[r2SCAN] gallium monoarsenide (GaAs) (space group F-43m), antimony on the arsenic sublattice at the Ga-core 30° Shockley partial dislocation, Burgers vector 1/6⟨112⟩, line along ⟨110⟩, glide plane (111), core structure: glide set, with its core atoms paired along the line, one defect per 16.0 Å of line (remark: this method missed its lab check in Si): binding energy to the dislocation (positive if they attract, Fermi level 0.18 eV above the valence band) = 0.25 eV, binding energy to the dislocation (positive if they attract, Fermi level 0.88 eV above the valence band) = 0.25 eV
[HSE06 on r²SCAN geometries] germanium (Ge) (space group Fd-3m), Hf_Ge at the 90° Shockley partial, Burgers vector 1/6⟨112⟩, line along ⟨110⟩, glide plane (111), core structure: glide set, with the double-period reconstruction, one defect per 16.1 Å of line (remark: the same calculation in r2SCAN missed its lab check in Si; an electronic state is unsure): binding energy to the dislocation (positive if they attract, charge 0) = 1.36 eV